Computed values

- C7H9AuCl2N (space group C2/m): r²SCAN+rVV10 E_form -0.17 eV/atom
- UPdCl6 (space group C2/m): r²SCAN+rVV10 E_form -1.60 eV/atom